Q: What does TASK give for tetragonal Al₄SnSiTe₂ (I4̄, tetragonal) ((001) plane strained biaxially by +2%, remaining dimensions unchanged)?
A: The theoretical E_g is 1.9 eV.

Q: What does rev-vdW-DF2 give for orthorhombic ScInTe₃ (Cmc2₁, orthorhombic)?
A: The V/N is 33 Å^3/atom.

Q: What does DFT (r2SCAN) give for In3AlN2P2 (Cm)?
A: The formation enthalpy is -0.2 eV/atom.

Q: What does r2SCANh give for triclinic Sr₂Pb₄O₄BrCl₃ (P1, triclinic)?
A: The theoretical direct gap E_g,dir is 3.479 eV.

Q: What does TM give for trigonal Ca₃Sc₃Ge₂TaO₁₄ (P321, trigonal)?
A: The m_h* (harmonic average over directions) is 1.939 m₀.

Q: What does DFT (r2SCAN) give for Cr4RhPt (F-43m) (remark: doubtful)?
A: The mean nearest-neighbor separation is 2.446 Å.

Task: estimate the MACE-MPA-0 (machine-learned potential) result for hexagonal Mg₄Pt₂GaGe (P6̄m2, hexagonal).
Answer: K_0 88 GPa

Task: estimate the PET-MAD-S 1.6 (machine-learned potential) result for cubic Pd₇Tl (Fm3̄m, cubic).
Answer: Hill shear modulus 34.04 GPa, VRH Young's modulus 95.01 GPa, C11 176.6 GPa, C12 139.0 GPa, C44 50.62 GPa and ν_H 0.396

Q: What does WC give for Sc3RuCoGa4 (P-6)?
A: The density of states within about 0.2 eV of the Fermi energy is 0.609 states/eV per atom.

Q: What does SevenNet-0 (machine-learned potential) give for CdAl4Sb4S (R3m)?
A: The C44 is 14.82 GPa, the ν_H is 0.344, the v_L (polycrystal) is 4.107 km s⁻¹, the polycrystalline transverse sound velocity is 2.006 km s⁻¹ and the Debye temperature from elastic constants is 217.2 K.

Q: What does MACE-MPA-0 (machine-learned potential) give for rhombohedral AlZn₂SbO₆ (R3, rhombohedral)?
A: The C44 is 78.40 GPa, the ν_H is 0.296, the v_L (polycrystal) is 7.133 km s⁻¹, the polycrystalline transverse sound velocity is 3.837 km s⁻¹ and the Debye temperature from elastic constants is 583.3 K.

Task: estimate the PET-MAD-S 1.6 (machine-learned potential) result for cubic Zr₆InBi (Pm3̄, cubic).
Answer: V/N 23 Å^3/atom